| Crystal | Symmetry | System | Theory | E_surf [J/m^2] |
|---|---|---|---|---|
| CsNa2TaS4 | I-42m | (100) surface, 14.4 Å film | DFT (PBEsol) | 0.22 |
| MgTi | P4/nmm | (101) surface, 10.9 Å film | EAM (force field) | 0.90 |